We ran PET-OMat-S (machine-learned potential) on a neutral Ga-on-In antisite (site 2 of 2) in ScIn2GaO6 (R3) (40-atom cell, from the pure elements) and found that its formation energy E_f is -0.26 eV.